Computed values

clean ruthenium (0001) versus OH-terminated amorphous SiO2 (4.1 OH/nm²), initial uptake of tricarbonyl(2,3-dimethylbutadiene)ruthenium after the inhibitor (dimethylamino)trimethylsilane (100 Pa; a layer with a one-molecule gap in each cell wherever it stays), precursor partial pressure 10 Pa
functional: transition-state theory on r2SCAN+rVV10 (no better than guessing on published processes)
remark: this method missed its lab check on sticking probabilities; first steps on ideal surfaces, not a film's selectivity; one patch of a glass that a learned potential made; the limits are for a further step that takes 1 s or no time; the slab has a lower form; this approach missed its lab check on selectivity; uptake on Ru(0001) may be too high; uptake on SiO2 is rough
minimum log10 ratio of the uptake rate on Ru(0001) to that on SiO2 at 250 °C: 23.0
upper limit of log10(R_Ru(0001)/R_SiO2) for uptake at 250 °C: 24.4